Calculated properties

Pb₄Si₄C₅Ge₃ (space group Pm) | DFT (LDA) | density of states within about 0.4 eV of the Fermi energy: 0.202 states/eV per atom
hafnium tantalum carbide HfTa₃C₄ (space group Pm3̄m), phosphorus on the carbon site (next to 2 Hf and 4 Ta), 1 in 16 | DFT-r2SCAN | density of states within about 0.4 eV of the Fermi energy: 0.299 states/eV per atom
Ge2SiC (space group P-4m2), Sb substituting for Si, 1 in 8 | rev-vdW-DF2 | density of states within about 0.4 eV of the Fermi energy: 0.129 states/eV per atom
CeLaFe2Si2 (space group P4mm), Ba substituting for La, 1 in 4 | PW91 | density of states within about 0.4 eV of the Fermi energy: 1.405 states/eV per atom
Ti₃TeS₂Se₃, two-dimensional structure | DFT-PBE | density of states within about 0.4 eV of the Fermi energy: 0.312 states/eV per atom
Pt8S4SbSe11 (space group P3m1) | DFT-PBE | density of states within about 0.4 eV of the Fermi energy: 0.266 states/eV per atom
Nb₂CN (space group Pmmn), neutral interstitial carbon, 32-atom cell | DFT-PBEsol | density of states within about 0.4 eV of the Fermi energy: 0.388 states/eV per atom
SnGeSi (space group P3m1) | DFT-r2SCAN | density of states within about 0.4 eV of the Fermi energy: 0.046 states/eV per atom
Nb₂C (niobium hemicarbide) (space group P3̄m1), vanadium on the niobium site, 1 in 18 | DFT-PBE | density of states within about 0.4 eV of the Fermi energy: 0.518 states/eV per atom
Ti-Ta-Mo compound TiTaMo₄ (space group Amm2), niobium on the titanium site, 1 in 6 | DFT-PBE | density of states within about 0.4 eV of the Fermi energy: 0.684 states/eV per atom
Ba3Sr3GaBiO2 (space group P-4m2) | r2SCAN+rVV10 | density of states within about 0.4 eV of the Fermi energy: 0.231 states/eV per atom
titanium chromium carbide TiCrC₂ (space group R3̄m) | WC | density of states within about 0.4 eV of the Fermi energy: 0.552 states/eV per atom
tin platinum selenide SnPt₂Se₆ (space group R3̄), neutral selenium-on-tin antisite defect, 36-atom cell | optB88-vdW | density of states within about 0.4 eV of the Fermi energy: 0.202 states/eV per atom
FePt2Ni (space group P4/mmm) | DFT-PBE | density of states within about 0.4 eV of the Fermi energy: 1.166 states/eV per atom | electron spin polarization in an energy window around E_F: -35.75 % | maximum local spin moment: 2.959 μB
ruthenium iridium nickel silicide RuIr₃Ni₂Si₃ (space group P3m1), silver on the iridium site (next to 3 Ni, 1 Ru and 6 Si), 1 in 12 | DFT-r2SCAN | density of states within about 0.4 eV of the Fermi energy: 0.653 states/eV per atom
cubic perovskite BaRuO3 (space group Pm-3m) | DFT-PBEsol | density of states within about 0.4 eV of the Fermi energy: 0.641 states/eV per atom | electron spin polarization in an energy window around E_F: 0.13 % | maximum local spin moment: 0.768 μB